Calculated properties

Calculations on SrScC4 [C2/m] with GGA-PBEsol yield a mean distance from the Sc site to its 10 nearest neighbours of 2.489 Å.